Computed values

DFT (r2SCAN) run on Cu2Ti3O8 (C2/m), at 300 K finished: lattice thermal conductivity = 2.9 W/(m K), lattice thermal conductivity without isotope scattering = 3.0 W/(m K), κ_lat (grain size 100 nm) = 2.5 W/(m K), phonon thermal diffusivity Dph = 1.0 mm²/s, CV = 2.90 MJ/(m³ K), specific-heat-weighted anharmonic phonon linewidth in percent of frequency = 7.1
DFT (r2SCAN) run on Ir3Sn7 (Im-3m), at 600 K (remark: metallic, and in good metals electrons carry most of the heat; the lattice part leaves out scattering by electrons, so may be too high) finished: lattice thermal conductivity = 2.1 W/(m K), lattice thermal conductivity without isotope scattering = 2.1 W/(m K), κ_lat (grain size 100 nm) = 1.6 W/(m K), phonon thermal diffusivity Dph = 1.1 mm²/s, CV = 1.96 MJ/(m³ K), specific-heat-weighted anharmonic phonon linewidth in percent of frequency = 2.6
DFT (r2SCAN) run on chalcopyrite silver gallium sulfide, at 300 K finished: phonon thermal conductivity along the a axis = 1.1 W/(m K), b-axis lattice thermal conductivity = 1.1 W/(m K), lattice thermal conductivity κl in the c direction = 0.98 W/(m K) [measured: thermal conductivity 1.5 W/(m K) (in the basal plane, 293 K), thermal conductivity 1.4 W/(m K) (along c, 293 K)]
DFT (r2SCAN) run on Cu2ZnSnS4 (I-42m), at 600 K finished: lattice thermal conductivity = 4.1 W/(m K), lattice thermal conductivity without isotope scattering = 4.1 W/(m K), κ_lat (grain size 100 nm) = 2.3 W/(m K), phonon thermal diffusivity Dph = 2.0 mm²/s, CV = 2.04 MJ/(m³ K), specific-heat-weighted anharmonic phonon linewidth in percent of frequency = 4.9
DFT (r2SCAN) run on 2H-silver gallium oxide, at 600 K finished: lattice thermal conductivity = 9.9 W/(m K), lattice thermal conductivity without isotope scattering = 9.9 W/(m K), κ_lat (grain size 100 nm) = 7.6 W/(m K), phonon thermal diffusivity Dph = 3.0 mm²/s, CV = 3.25 MJ/(m³ K), specific-heat-weighted anharmonic phonon linewidth in percent of frequency = 3.5
DFT (r2SCAN) run on Pt2Al3 (P-3m1), at 600 K (remark: metallic, and in good metals electrons carry most of the heat; by r2SCAN, their part is 120 W/(m K) at 300 K; the lattice part leaves out scattering by electrons, so may be too high) finished: lattice thermal conductivity = 4.3 W/(m K), lattice thermal conductivity without isotope scattering = 4.3 W/(m K), κ_lat (grain size 100 nm) = 2.8 W/(m K), phonon thermal diffusivity Dph = 1.7 mm²/s, CV = 2.53 MJ/(m³ K), specific-heat-weighted anharmonic phonon linewidth in percent of frequency = 3.0
DFT (r2SCAN) run on CuSeO4 (copper selenate) (C2/c), at 300 K finished: lattice thermal conductivity = 5.4 W/(m K), lattice thermal conductivity without isotope scattering = 5.5 W/(m K), κ_lat (grain size 100 nm) = 3.8 W/(m K), phonon thermal diffusivity Dph = 2.6 mm²/s, CV = 2.11 MJ/(m³ K), specific-heat-weighted anharmonic phonon linewidth in percent of frequency = 2.4
DFT (r2SCAN) run on PdTiTeO6 (P-31c), at 600 K finished: lattice thermal conductivity = 4.3 W/(m K), lattice thermal conductivity without isotope scattering = 4.3 W/(m K), κ_lat (grain size 100 nm) = 3.3 W/(m K), phonon thermal diffusivity Dph = 1.3 mm²/s, CV = 3.24 MJ/(m³ K), specific-heat-weighted anharmonic phonon linewidth in percent of frequency = 3.6